We ran r²SCAN+U on EuGd$_{2}$BeO$_{5}$ (P2$_{1}$/c, #14) and found that its avg. spin mag. moment per Eu (own + induced) is 6.99 μB.

When CsCrF$_{3}$ (I4/mcm, #140) is calculated with r²SCAN+U, the avg. spin mag. moment per Cr (own + induced) is 4 μB.